SnGaMg₁₄ [P-6m2], neutral gallium-on-magnesium antisite (Ga_Mg) (next to 2 Ga and 10 Mg), supercell size: 32 atoms, reference: pure elements by r2SCAN => energy of formation -0.1 eV
GaCo₃Ge₂ [P6/mmm], neutral oxygen interstitial (Oᵢ), supercell size: 36 atoms, reference: pure elements by LDA (remark: doubtful: it includes the strain energy of another functional's geometry) => energy of formation -0.8 eV
Al₆RhBa [P4/mmm], neutral vacant rhodium site (Va_Rh), supercell size: 32 atoms, reference: pure elements by PET-MAD-S 1.6 (machine-learned potential) => energy of formation 3.6 eV
Mo₂MgSi₂ [P4/mbm], neutral oxygen interstitial (Oᵢ), supercell size: 30 atoms, reference: pure elements by r2SCAN => energy of formation -1.1 eV
ordered Sn₀.₁₂₅Ge₀.₁₂₅Si₀.₇₅ [P3m1], neutral germanium-on-silicon antisite (Ge_Si) (site 4 of 6), supercell size: 32 atoms, reference: pure elements by HSE06 (remark: doubtful: it includes the strain energy of another functional's geometry) => energy of formation 0.0 eV
Ga₅In₂P₂As₅ [Imm2], neutral phosphorus-on-arsenic antisite (P_As) (site 4 of 5), supercell size: 28 atoms, reference: pure elements by MACE-MPA-0 (machine-learned potential) => energy of formation -0.1 eV
SnAl₅Ca₂Sr₃ [P-6m2], neutral hydrogen interstitial (Hᵢ), supercell size: 33 atoms, reference: pure elements by PBEsol => energy of formation -0.3 eV
CoC₄N₂H₄Cl₂, neutral nitrogen-on-carbon antisite (N_C) in a sheet, supercell size: 26 atoms, reference: pure elements by r2SCAN+rVV10 (remark: doubtful: the reference from which the result counts may be unsound) => energy of formation 0.8 eV
Mg8Pd2Sn3 [Cmmm], neutral Mg vacancy (7-fold site), 26-atom cell, from the pure elements by PBEsol => energy of formation 1.3 eV
V2Mo [Fd-3m], neutral Mo vacancy, 24-atom cell, Mo-rich by r2SCAN => energy of formation 5.5 eV
rubidium carbodiimide [C2/m], neutral vacant rubidium site (Va_Rb), supercell size: 35 atoms, reference: pure elements by r2SCAN => energy of formation 2.7 eV
CdNaSbS₃ [C2/c], neutral vacant sulfur site (Va_S) (4-fold site), supercell size: 24 atoms, reference: pure elements by HSE06 (remark: doubtful: it includes the strain energy of another functional's geometry) => energy of formation 1.8 eV
Ni₂PtRuSi₈ [P-1], neutral vacant nickel site (Va_Ni), supercell size: 36 atoms, reference: pure elements by PET-OMat-S (machine-learned potential) => energy of formation 2.4 eV
lithium aluminum selenide [Pna2₁], neutral vacant aluminum site (Va_Al), supercell size: 32 atoms, reference: pure elements by LDA (remark: doubtful: it includes the strain energy of another functional's geometry) => energy of formation 5.4 eV
La4GeAsS2 [P2/m], neutral As vacancy, 32-atom cell, from the pure elements by r2SCAN+SOC (remark: doubtful: it includes the strain energy of another functional's geometry) => energy of formation 4.3 eV
ordered Mg₀.₇₅Zn₀.₂₅La [P4/mmm], neutral vacant lanthanum site (Va_La) (14-fold site), supercell size: 32 atoms, reference: pure elements by PBEsol => energy of formation 1.7 eV
aluminium sulfide [R-3], neutral vacant aluminum site (Va_Al) (site 2 of 3), 70-atom supercell, Al-rich conditions by PBEsol => energy of formation 6.1 eV
AuK₅O₂Te [P4/mmm], neutral vacant tellurium site (Va_Te), supercell size: 36 atoms, reference: pure elements by optB86b-vdW (remark: doubtful: it includes the strain energy of another functional's geometry) => energy of formation 3.9 eV
In4Al3Sb7 [Cm], neutral O interstitial, 42-atom cell, from the pure elements by PBEsol => energy of formation -2.4 eV
AgYS₂ [Pnma], neutral interstitial yttrium (Yᵢ), supercell size: 32 atoms, reference: pure elements by LDA (remark: doubtful: it includes the strain energy of another functional's geometry) => energy of formation -1.2 eV
Mo₈Ti₂Ge₃Si₃ [P1], neutral vacant germanium site (Va_Ge) (next to 2 Ge and 8 Mo), supercell size: 32 atoms, reference: pure elements by SevenNet-l3i5 (machine-learned potential) => energy of formation 1.3 eV
Cu₃ScY₂ [P4/mmm], neutral vacant yttrium site (Va_Y), supercell size: 24 atoms, reference: pure elements by LDA (remark: doubtful: it includes the strain energy of another functional's geometry) => energy of formation 2.3 eV
AuCuInSn3 [P3m1], neutral Cu vacancy (next to 2 In and 6 Sn), 36-atom cell, from the pure elements by BEEF-vdW (remark: doubtful: it includes the strain energy of another functional's geometry) => energy of formation -0.1 eV
TiIrGe [Pnma], neutral C interstitial, 24-atom cell, from the pure elements by r2SCAN+SOC (remark: doubtful: it includes the strain energy of another functional's geometry) => energy of formation 1.6 eV